DFT results

DFT-PBEsol gives Ir3W [Pmmn] a near-Fermi-level density of states (DOS, window half-width ≈ 0.2 eV) of 0.609 states/eV per atom. DFT-PBEsol predicts that a (100) slab of Au3In2Pd2 (around 9 Å in thickness, indices relative to the ordered structure's axes, outermost Pd exchanged for Sn) (remark: doubtful) has a near-Fermi-level density of states (DOS, window half-width ≈ 0.2 eV) of 0.406 states/eV per atom. HSE12s gives Al3Co2Pd [P4/mmm] a near-Fermi-level density of states (DOS, window half-width ≈ 0.2 eV) of 0.159 states/eV per atom. vdW-DF3-opt2 predicts that Ti3Co2Ga3 [P-62m] has a near-Fermi-level density of states (DOS, window half-width ≈ 0.2 eV) of 0.512 states/eV per atom. DFT-r2SCAN gives the (100) surface of CeCu2Si2 [I4/mmm] (4.0 Å film) (remark: doubtful) a near-Fermi-level density of states (DOS, window half-width ≈ 0.2 eV) of 1.954 states/eV per atom. r2SCAN+SOC gives the (110) facet of Sn4Sr [Cmcm] (slab thickness = 9.1 Å) a near-Fermi-level density of states (DOS, window half-width ≈ 0.2 eV) of 0.466 states/eV per atom. DFT-PBEsol gives the (001) facet of IrNb [P21/m] (slab thickness = 9.8 Å) a near-Fermi-level density of states (DOS, window half-width ≈ 0.2 eV) of 0.806 states/eV per atom. DFT-r2SCAN predicts that the (101) facet of AsNb4Ni [P4/mcc] (slab thickness = 3.9 Å) has a near-Fermi-level density of states (DOS, window half-width ≈ 0.2 eV) of 0.856 states/eV per atom.